According to a collision-limit estimate on ωB97M-V//PBE0-D3(BJ), the gas-phase reaction [La(SiH3)3]2 → 2 La(SiH3)3 (remark: not checked against measurements; a species has a lower, rearranged form) has a log10 of the upper-bound first-order rate constant (s⁻¹) in the high-pressure limit at 200 °C of -12.9, a log10 of the upper-bound first-order rate constant (s⁻¹) in the high-pressure limit at 300 °C of -6.4 and a log10 of the upper-bound first-order rate constant (s⁻¹) in the high-pressure limit at 400 °C of -1.9.
At the a collision-limit estimate on ωB97M(2)//PBE0-D3(BJ) level, the gas-phase reaction Cr(PF3)5 → Cr(PF3)4 + PF3 (remark: not checked against measurements) shows a log10 of the upper-bound first-order rate constant (s⁻¹) in the high-pressure limit at 200 °C of -2.3, a log10 of the upper-bound first-order rate constant (s⁻¹) in the high-pressure limit at 300 °C of 1.3 and a log10 of the upper-bound first-order rate constant (s⁻¹) in the high-pressure limit at 400 °C of 3.8.
At the r2SCAN-D4//ωB97X-D3(BJ) level, the gas-phase electron-impact dissociative ionization e + MoO2F2 → MoOF2⁺ + O + 2e (remark: not checked against measurements) shows a thermodynamic energy threshold E_thr at 0 K of 16.01 eV.
According to rev-vdW-DF2//r2SCAN+rVV10, the reaction PH2(tBu) → PH2* + tBu* (PH2(tBu) = (tert-butyl)phosphine) on bare Si0.5Ge0.5(100), with buckled dimers (p(2×2)) (1.22 nm² cell) (remark: r2SCAN+rVV10 missed its lab check on barriers; a lower path may exist; one random arrangement of the alloy) has an activation energy from the adsorbed state of 2.45 eV and an energy of the transition state with respect to the separated reactants of 0.93 eV.
According to r2SCAN, diffusion of the Al self-interstitial along the Σ7 (321)[-111] symmetric tilt grain boundary in CsCl-type NiAl (remark: not checked against measurements) has a diffusion barrier along [-111] of 1.01 eV.
According to transition-state theory on optB88-vdW//r2SCAN+rVV10, the reaction O-H* + Ru(tmm)(CO)3 → O-Ru(CO)3(tmm·H)* (Ru(tmm)(CO)3 = tricarbonyl(trimethylenemethane)ruthenium) at a full inhibitor layer of butanethiol (bound by BuSH + OH* → C4H9S* + H2O; 3.8 per nm²), less one molecule per cell, on disordered RuO2 layer on Ru(0001), with 3.8 OH per nm² (a model of ruthenium's native oxide) (1.57 nm² cell, gas at 10 Pa) (remark: not checked against measurements; a higher saddle may lie on the way; an unconfirmed saddle; its electronic state is in doubt; one patch of a glass that a learned potential made; the reference layer relaxed to a lower form; with estimated vibrations) has a common logarithm of the forward reaction rate coefficient (per second, from the adsorbed state) at 250 °C of -4.9.
According to transition-state theory on ωB97M-V//PBE0-D3(BJ), the gas-phase reaction AlMe2(NEt2) → AlHMe2 + EtN=CHMe (remark: not checked against measurements; the saddle lies below the separated products) has a log10 k∞ (s⁻¹) at 200 °C of -3.0, a log10 k∞ (s⁻¹) at 300 °C of -0.1 and a log10 k∞ (s⁻¹) at 400 °C of 1.9.
At the r2SCAN level, an O atom (bonded to 2 In and 2 Zn at 1.97 to 2.21 Å) in a-InGaZnO4 (cooling rate 3 K/ps) (defect-free, quenched sample 8) (remark: such values missed their lab check; a learned potential made the glass) shows a ¹⁷O quadrupole coupling C_Q (eQV_zz/h) of 1.10 MHz and an asymmetry η_Q of the quadrupole coupling tensor of 0.77.
According to PBE0-D3(BJ)//ωB97X-D3(BJ), the gas-phase dissociative electron attachment e⁻ + Ru(allyl)(CO)3 → Ru(CO)3⁻ + allyl (remark: not checked against measurements) has a thermodynamic energy threshold E_thr at 0 K of 0.76 eV.
According to r2SCAN with a full core hole, an O atom (neighbours Ga at 1.84 Å (which has 4 O), In at 2.18 Å (6 O), In at 2.20 Å (6 O), Zn at 2.21 Å (4 O)) in amorphous indium gallium zinc oxide with an atomic ratio of In:Ga:Zn = 5:1:3 (defect-free, quenched sample 1, 1 eV broadening, energy scale calibrated to ZnO's measured peak) (remark: such values missed their lab check; a learned potential made the glass) has an E_onset (O K-edge, σ = 0.25 Mb) of 532.42 eV, a center of mass of the O K-edge XAS spectrum between 528 and 548 eV of 538.31 eV, a 1st peak energy in O K-XANES (of 2 peaks) of 534.5 eV and an energy of the 2nd of 2 peaks in the O K-edge XANES of 539.5 eV.
According to rev-vdW-DF2, CH2NH adsorbed on W(110) (remark: this method missed its lab check) has an E_ads (negative if bound) of -2.82 eV and a formation energy w.r.t. CH4(g) + NH3(g) + H2(g) of -0.41 eV.
According to r2SCAN+rVV10, Zn-Si co-doped wurtzite AlN with 8.33% Zn and 8.33% Si on the cation sites ((0001) film at +3% biaxial strain, one quasi-random Al40Zn4Si4N48 cell, single domain) has a piezoelectric tensor component e33 at fixed internal coordinates of -0.33 C/m2, an e33, ionic part of 2.36 C/m2 and a clamped-ion elastic stiffness constant c33 of 426 GPa.
At the ωB97M-V//r2SCAN+rVV10 level, the reaction Zr(NH3)* + 4 F* → Zr vacancy + ZrF4(NH3)(g) at a top Zr atom (originally bonded to already come out onto the surface, 6.4 Å from its site, and has 6 F) on F-covered monoclinic ZrO2(-111), 18.0 F atoms/nm² (in a rebuilt form of the surface, 1.33 nm² cell) (remark: not checked against measurements; includes a rearrangement of the surface; the surface has many rebuilt forms, and lower ones may exist; the surface is metastable, as it has a lower form) shows an etch product desorption energy of 2.93 eV.
According to r2SCAN+rVV10, the etch reaction LaF3(s) + 2 H(Me2amd)(g) → LaF(Me2amd)2(g) + 2 HF(g) (Me2amd = N,N'-dimethylacetamidinate) of bulk solid LaF3 (P-3c1) has a net reaction energy per atom removed of 5.59 eV.
According to r2SCAN molecular dynamics, one impact of a neutral 5 eV Cl atom on rearranged form of amorphous SiO2 with F (incident along the normal, aimed at a point 0.1 Å from the highest Si atom, on a line that passes 0.89 Å from F 0.8 Å above the top and 0.10 Å from Si 0.4 Å below the top, slab at 0 K, depths below the host's highest atom, negative above it) (remark: one trajectory, not a mean; a learned potential made the glass) has a kinetic energy carried by the projectile 1.3 fs into the trajectory of 5.05 eV, a kinetic energy carried by the projectile 13.3 fs into the trajectory of 5.05 eV, a kinetic energy carried by the projectile 25.4 fs into the trajectory of 4.53 eV, a kinetic energy carried by the projectile 35.2 fs into the trajectory of 2.71 eV, a kinetic energy carried by the projectile 42.4 fs into the trajectory of 1.61 eV and a kinetic energy carried by the projectile 70.4 fs into the trajectory of 0.59 eV.
According to HSE06 ΔSCF on r2SCAN geometries, an O atom (neighbours Zn at 2.02 Å (which has 4 O), In at 2.04 Å (5 O), Zn at 2.11 Å (5 O), In at 2.12 Å (6 O)) in amorphous indium gallium zinc oxide with an atomic ratio of In:Ga:Zn = 4:2:3 (defect-free, quenched sample 1) (remark: not checked against measurements; a learned potential made the glass) has an O 1s binding energy relative to the average for oxygen in the defect-free film of -0.69 eV.